BrC$_2$NO (P$\bar{1}$, triclinic), on the lattice of C2ClNO
functional: rev-vdW-DF2
remark: doubtful
direction-averaged hole mass m$_h$ (harmonic mean): 3.082 m₀

AlOsRuZr (F$\bar{4}$3m, cubic)
functional: DFT (PBEsol)
B$_0$: 221 GPa

C$_5$H$_{13}$Cl$_3$N$_2$Mn (P2$_1$, monoclinic)
functional: r2SCAN+D3(BJ)
largest local spin magnetic moment μ$_{spin}$: 4.268 Bohr magnetons

FeO$_6$Sn$_2$Zn (R3, rhombohedral)
functional: hybrid DFT (HSE06)
net spin moment: 0.40 Bohr magnetons per atom